an adlayer of NH2 on Si-terminated IrSi(011) (axes b < a < c), 1.57 nm² cell by RPBE//rev-vdW-DF2 (remark: not checked against measurements; the surface itself rearranges; at best metastable in rev-vdW-DF2) -> average formation energy per adsorbate at a coverage of 15.3 nm⁻², relative to gas-phase NH₃ and H₂ 0.83 eV
an adlayer of atomic Si on Ni/Si-terminated NiSi(111), 1.16 nm² cell by optB88-vdW//rev-vdW-DF2 (remark: not checked against measurements; at best metastable in rev-vdW-DF2) -> average formation energy per adsorbate at a coverage of 13.8 nm⁻², relative to gas-phase SiH₄ and H₂ -0.05 eV, average formation energy per adsorbate at a coverage of 15.5 nm⁻², relative to gas-phase SiH₄ and H₂ 0.05 eV